Computed values

formula & symmetry & system & method & remark & result & experiment \\
\hline
Bi$_{2}$In$_{3}$S$_{7}$ & Cmc2$_{1}$ & - & r²SCAN+rVV10 & - & ΔE$_{f}$ -0.5 eV atom⁻¹ & - \\
ScGe$_{3}$ & Cmcm & - & r²SCAN+rVV10 & - & bulk modulus B 89 GPa & - \\
InTe$_{2}$Se & P2$_{1}$/m & - & rev-vdW-DF2 & - & mass density 6.25 g/cm3; energy relative to competing phases 48 meV per atom; total DOS at the Fermi energy 0.20 per eV per atom & - \\
Cu$_{20}$O$_{8}$(AsO$_{4}$)$_{7}$(SeO$_{4}$) & P1 & - & r²SCAN+U & - & G 41 GPa; elastic modulus 106 GPa & - \\
SbS$_{2}$ & C2/m & - & r²SCAN+rVV10 & - & ΔE$_{f}$ -0.3 eV atom⁻¹ & - \\
SrZrTeO$_{6}$ & P312 & - & HSE06 & - & calculated lowest direct bandgap 4.66 eV & - \\
Cd2TeS & Pna21 & (110) surface & r²SCAN+rVV10 & - & specific surface energy 0.4 J m-2 & - \\
Fe$_{7}$Ga$_{3}$ & R$\bar{3}$m & - & r2SCAN & - & V/N 12 A^3/atom & - \\
Ti$_{2}$Ge & I4/mmm & - & r2SCAN & - & magnetic moment per atom 0.0 μ_B/atom & - \\
Mn6CoRu & Cmmm & - & r2SCAN & - & ΔE$_{f}$ -0.1 eV atom⁻¹ & - \\
Ba$_{3}$As$_{4}$ & Fdd2 & - & r²SCAN+rVV10 & - & mass density 5.16 g/cm3; energy relative to competing phases -26 meV per atom; cohesive energy of the solid 3.92 eV atom⁻¹ & - \\
HgCd$_{3}$Se$_{4}$ & Pmn2$_{1}$ & - & r²SCAN+rVV10 & - & mass density 6.20 g/cm3; energy relative to competing phases 11 meV per atom; cohesive energy of the solid 2.54 eV atom⁻¹ & - \\
TiPtGa & P6$_{3}$/mmc & - & r2SCAN & - & bulk modulus B 170 GPa & - \\
Li4Sc2O5 & R3m & - & r2SCAN & - & mass density 2.92 g/cm3; energy relative to competing phases 72 meV per atom; cohesive energy of the solid 5.43 eV atom⁻¹ & - \\
CuPd$_{5}$Se$_{8}$ & F$\bar{4}$3m & - & r2SCAN & - & G 21 GPa; elastic modulus 58 GPa & - \\
Zn$_{4}$TeS$_{3}$ & P$\bar{4}$3m & - & DD-r²SCANH with spin-orbit coupling & - & calculated E$_{g}$ 2.6 eV & - \\
VMnFe$_{4}$Si$_{2}$ & P4/mmm & - & r2SCAN & - & bulk modulus B 179 GPa & - \\
double perovskite Sr$_{2}$YSbO$_{6}$ & - & - & HSE06 & - & calculated E$_{g}$ 5.9 eV & - \\
GaTi3N2 & P63/mmc & (10-11) surface & r2SCAN & - & specific surface energy 1.9 J m-2 & - \\
Ba$_{16}$RhZr$_{7}$O$_{32}$ & P4/mmm & - & r²SCAN0 & the magnetic order is undecided & magnetic moment per atom 0.0 μ_B/atom & - \\
Ag$_{2}$InBSe$_{4}$ & I$\bar{4}$ & - & HSE06 & - & valence band complexity factor N$_{v}$*K* from HSE06 3.3; hole mass m$_{h}$ along the lowest-mass direction with the HSE06 hybrid functional 0.71 m_0; m$_{h}$* in the heaviest direction (HSE06) 1.25 m_0; smallest HSE06 direct gap between the top two valence bands near the band edge 0.10 eV; assured valence-band Fermi surface complexity factor N$_{v}$*K* from HSE06 2.0; assured DOS mass m$_{d}$* for holes from HSE06 1.40 m_0 & - \\
Ag$_{8}$Ir(BC$_{4}$N$_{4}$)$_{7}$(CN)$_{4}$ & P1 & - & HSE06 & - & calculated E$_{g}$ 4.6 eV & - \\
calcium orthostannate (Ca$_{2}$SnO$_{4}$) & Pbam & - & PBEsol & - & mean surface energy of the equilibrium morphology 1.07 J m-2; fractional area of the dominant set of symmetry-equivalent faces on the Wulff polyhedron 38 %; ECS flatness 1.05; elongation ratio of the Wulff shape 1.43; Wulff crystal sphericity 0.89; ΔE$_{f}$ (5 nm particle) -2.461 eV atom⁻¹ & - \\
Ti$_{3}$GeO$_{8}$ & Cmmm & - & derived from HSE06, and from the study of self-trapping (r²SCAN, with the carrier's self-interaction removed), with any spin-orbit correction & - & calculated E$_{g}$ (incl. any SOC shift) − small electron polaron level depth 2.37 eV & - \\
(100)-oriented AgCdBr$_{3}$ surface & P2$_{1}$ & - & r²SCAN+D4 & - & specific surface energy 0.2 J m-2 & - \\
zinc-blende aluminum arsenide & - & - & HSE06 & - & calculated lowest direct bandgap 2.95 eV; calculated electronic band gap E$_{g}$ with SOC included 1.97 eV & smallest direct gap 3.02 eV (300 K), band gap 2.13 eV (indirect) \\
NbNi$_{2}$B$_{2}$ & Pmmn & - & r2SCAN & - & calculated E$_{g}$ 0.0 eV & - \\
(010)-oriented HfTi$_{3}$N$_{2}$ surface & Amm2 & - & the study of adsorption in HSE06+D4 (starting from r²SCAN's structures) & - & HSE06+D4 adsorption energy of oxygen -3.22 eV & - \\
LaNi2GeSb & P4/nmm & (201) surface, no spin & r2SCAN & - & WF 3.5 eV & - \\
(101)-oriented TbPdSn surface & Pnma & - & r2SCAN & on (101), with the saddle 0.72 eV below the gas & r2SCAN activation energy for H$_{2}$S dissociation from the gas phase 0.00 eV & - \\
TiRhZn & P63/mmc & - & r2SCAN & - & mass density 8.33 g/cm3; energy relative to competing phases 132 meV per atom; cohesive energy of the solid 4.40 eV atom⁻¹; total DOS at the Fermi energy 0.80 per eV per atom & - \\
Ti$_{3}$CuO & Cmcm & - & r²SCAN+rVV10 & - & bulk modulus B 177 GPa & - \\